Calculated properties

Q: What does GGA-PBEsol give for InRhLi2 (No. 216) (after r2SCAN structural relaxation)?
A: The product of bulk resistivity and electron mean free path, ρ₀λ, for constant mean free path is 10.7 ×10⁻¹⁶ Ω m².

Task: estimate the LDA on r2SCAN+rVV10 geometries result for a free-standing (010) film of 2 cation layers cut from polar orthorhombic (Pca21) Hf0.5Zr0.5O2 (polar axis c, Hf and Zr in alternate planes, in-plane lattice relaxed, with areas as cut, bare) (remark: not checked against measurements).
Answer: total energy of the corresponding bulk phase relative to the bulk m-phase (P21/c) 43.3 meV per cation

Task: estimate the optB88-vdW//rev-vdW-DF2 result for the reaction C2H5* → C2H4* + H* on Ru(0001) (remark: the same calculation in rev-vdW-DF2 missed its lab check).
Answer: forward activation barrier from the adsorbed reactant 0.33 eV

Task: estimate the r2SCAN-D4/SMD//B3LYP-D4 result for the transformation of HF plus SiF(NH2)3 into NH3 plus SiF2(NH2)2 under aqueous conditions (undissociated species, c = 1 mol/L, pure H2O as implicit solvent only) (remark: checked against only a few measurements; the continuum hydrates HF too weakly).
Answer: reaction Gibbs energy Δ_rG at 25 °C -90.4 kJ/mol